- W2MoS6 (Cm), -1.2% biaxial strain in the (001) plane: PBEsol+DMFT max. long-lived d moment (PM state) 0.000 μB, largest unscreened (instantaneous) d-shell local moment 1.718 μB
- monoclinic NiP2 (C2/c): PBEsol+DMFT max. long-lived d moment (PM state) 0.000 μB, largest unscreened (instantaneous) d-shell local moment 0.951 μB
- trigonal WVSe3Te (P3m1, #156): PBEsol+DMFT max. long-lived d moment (PM state) 0.787 μB, largest unscreened (instantaneous) d-shell local moment 2.021 μB, quasiparticle mass renormalisation 1.590
- tetragonal Pt2Pd3Li (P4/mmm, #123): PBEsol+DMFT max. long-lived d moment (PM state) 0.121 μB, largest unscreened (instantaneous) d-shell local moment 0.788 μB, quasiparticle mass renormalisation 1.062
- cubic MnPd2Pb (Fm-3m, #225): PBEsol+DMFT max. long-lived d moment (PM state) 4.030 μB, largest unscreened (instantaneous) d-shell local moment 4.101 μB
- cubic Ba2NiSbO6 (Fm-3m, #225): PBEsol+DMFT max. long-lived d moment (PM state) 0.694 μB, largest unscreened (instantaneous) d-shell local moment 1.408 μB, quasiparticle mass renormalisation 2.481
- V2Ir3In (P4/mmm): PBEsol+DMFT max. long-lived d moment (PM state) 0.358 μB, largest unscreened (instantaneous) d-shell local moment 1.857 μB, quasiparticle mass renormalisation 1.277
- B19 TiAu, biaxial ε∥ = -1%, (100) plane: PBEsol+DMFT max. long-lived d moment (PM state) 0.556 μB, largest unscreened (instantaneous) d-shell local moment 1.738 μB, quasiparticle mass renormalisation 1.604
- orthorhombic TaMo3Ni2 (Fmm2, #42): PBEsol+DMFT max. long-lived d moment (PM state) 0.138 μB, largest unscreened (instantaneous) d-shell local moment 1.793 μB, quasiparticle mass renormalisation 1.182
- tetragonal SrNiSn3 (I4mm, #107): PBEsol+DMFT max. long-lived d moment (PM state) 0.038 μB, largest unscreened (instantaneous) d-shell local moment 0.935 μB, quasiparticle mass renormalisation 1.074
- tetragonal WPd4 (I4/mmm, #139): PBEsol+DMFT max. long-lived d moment (PM state) 0.037 μB, largest unscreened (instantaneous) d-shell local moment 0.791 μB, quasiparticle mass renormalisation 1.055
- tetragonal Ba3Fe2S6 (I4/mmm, #139): PBEsol+DMFT (remark: not the ground state) max. long-lived d moment (PM state) 3.069 μB, largest unscreened (instantaneous) d-shell local moment 3.211 μB
- orthorhombic Mo2SiGe (Pmmm, #47): PBEsol+DMFT max. long-lived d moment (PM state) 0.159 μB, largest unscreened (instantaneous) d-shell local moment 1.749 μB, quasiparticle mass renormalisation 1.141
- columbite-type MgNb2O6: PBEsol+DMFT max. long-lived d moment (PM state) 0.041 μB, largest unscreened (instantaneous) d-shell local moment 1.356 μB
- tetragonal Ba2MnZn2As2O2 (I4/mmm, #139), biaxial ε∥ = -0.5%, (001) plane: PBEsol+DMFT max. long-lived d moment (PM state) 4.691 μB, largest unscreened (instantaneous) d-shell local moment 4.721 μB
- orthorhombic Mn2OsSi (Pmmm, #47), biaxial ε∥ = +1.2%, (100) plane: PBEsol+DMFT max. long-lived d moment (PM state) 2.630 μB, largest unscreened (instantaneous) d-shell local moment 2.991 μB